| crystal | system | functional | mean net Bader charge of Zr [e] | mean net Bader charge of O [e] |
|---|---|---|---|---|
| antipolar orthorhombic (Pbca) ZrO2 | clamped to the polar phase's (101) plane at 0% biaxial strain, in its own lowest orientation | r2SCAN+rVV10 | 2.69 | -1.35 |